Calculated properties

When orthorhombic NiRb2Br2Cl2 (#65) is calculated with r2SCAN+U+rVV10, the mean atoms-in-molecules (AIM) charge on Rb is 0.86 e, the mean atoms-in-molecules (AIM) charge on Ni is 1.04 e, the mean atoms-in-molecules (AIM) charge on Br is -0.65 e and the mean atoms-in-molecules (AIM) charge on Cl is -0.72 e.
When tetragonal In8Cu4Ca (#139) is calculated with DFT-r2SCAN, the mean atoms-in-molecules (AIM) charge on Ca is 1.35 e, the mean atoms-in-molecules (AIM) charge on Cu is -0.24 e and the mean atoms-in-molecules (AIM) charge on In is -0.05 e.
When cubic NiBaGe (#198) is calculated with DFT-r2SCAN, the mean atoms-in-molecules (AIM) charge on Ba is 1.18 e, the mean atoms-in-molecules (AIM) charge on Ni is -0.54 e and the mean atoms-in-molecules (AIM) charge on Ge is -0.64 e.
When tetragonal MgBaGe (#129) is calculated with DFT-r2SCAN, the mean atoms-in-molecules (AIM) charge on Ba is 1.14 e, the mean atoms-in-molecules (AIM) charge on Mg is 1.47 e and the mean atoms-in-molecules (AIM) charge on Ge is -2.61 e.